Pb$_{4}$Cs$_{4}$I$_{3}$Cl$_{9}$ in Pm, monoclinic, +1% biaxial strain in the (100) plane by DFT (PBEsol) -> conduction-band effective mass 0.82 m_e
Lu$_{6}$TeO$_{12}$ in R$\bar{3}$, rhombohedral by SOGGA11 -> conduction-band effective mass 0.71 m_e
C$_{8}$H$_{6}$N$_{2}$S$_{6}$ in P2$_{1}$/c, monoclinic, at 2 GPa by mTASK -> conduction-band effective mass 0.51 m_e
RbBrCl$_{2}$ in R$\bar{3}$m, rhombohedral, +2% biaxial strain in the (0001) plane by DFT (PBEsol) -> conduction-band effective mass 0.95 m_e
Hg$_{3}$PbTe$_{4}$ in I$\bar{4}$2m, tetragonal by DFT-LDA (remark: doubtful: the gap is so narrow that the bands may be inverted) -> conduction-band effective mass 0.17 m_e
SnOsTaLi in F$\bar{4}$3m, cubic by optB88-vdW -> conduction-band effective mass 0.42 m_e
AuScBaTe$_{3}$ in Cmcm, orthorhombic by r2SCAN meta-GGA -> conduction-band effective mass 0.78 m_e
CH7N7O4 in Pc, +1.2% biaxial strain in the (001) plane by r2SCAN+D4 (remark: doubtful) -> conduction-band effective mass 7.28 m_e
YbOCl in R$\bar{3}$m, rhombohedral by MS1 -> conduction-band effective mass 1.27 m_e
AgNCO in Cm by r2SCAN+rVV10 -> conduction-band effective mass 0.93 m_e
Bi$_{2}$CdK$_{2}$Rb$_{2}$ in R$\bar{3}$m, rhombohedral, -1% biaxial strain in the (10-10) plane by DFT (PBEsol) -> conduction-band effective mass 0.17 m_e
C$_{28}$H$_{24}$N$_{2}$O$_{4}$S$_{4}$ in P$\bar{1}$, triclinic, at 1 GPa by r2SCAN+rVV10 -> conduction-band effective mass 1.83 m_e